First-principles data

Calculations on a bilayer of H-MoSTe (S-Mo-Te from the bottom) on H-MoSTe (Te-Mo-S from the bottom) midway between AbA BcB and AbA CaC stacking (sites lettered from the bottom, anions in capitals) with HSE06-D3(BJ) on r2SCAN+rVV10 geometries (remark: not checked against measurements; sensitive to the layer spacing, which this method didn't relax) yield an energy relative to AbA BcB stacking of 29.03 meV per unit cell.